DFT results

BaPdBN (space group #129)
functional: DFT-HSE06
theoretical energy gap: 0.00 eV

HfO2 (space group Pca21), -2.25% uniaxial strain along [001]
functional: DFT-HSE06
theoretical energy gap: 6.14 eV
experiment: HfO2 (phase not stated): band gap = 6.0 eV (gate dielectric)